Calculated properties

[HSE06] Bi1 La4 Te7 in P-4m2, No. 115, neutral vacant tellurium site (site 5 of 5), 24-atom cell, from the pure elements (remark: doubtful: it includes the strain energy of another functional's geometry): energy of formation = 3.71 eV